## Ge$_{2}$MnZr in P4/nmm, no. 129
PET-OMat-S (machine-learned potential) results
G$_{H}$: 74.24 GPa
polycrystalline Young's modulus (Hill): 182.8 GPa
second-order elastic constant C$_{11}$: 185.5 GPa
second-order elastic constant C$_{12}$: 100.9 GPa
second-order elastic constant C$_{13}$: 70.28 GPa
second-order elastic constant C$_{33}$: 171.1 GPa

## Hf$_{4}$Mn in I4/m, no. 87, Zr$_{\mathrm{Hf}}$, on 1 of 20 sublattice sites
PBEsol results
electronic DOS in a window of about ±0.4 eV centered on the Fermi energy: 1.040 states/eV per atom